Calculated properties

With r²SCAN+U+rVV10, we obtain for Cs₂FeCl₅ (P4/mmm, #123) a formation enthalpy of -1.7 eV/atom.